Calculated properties

When Ca2Cd2SiGe (Imma) is calculated with LDA, the energy of mixing from CaCdGe and CaCdSi in the P4/nmm structure is 0.155 meV/atom.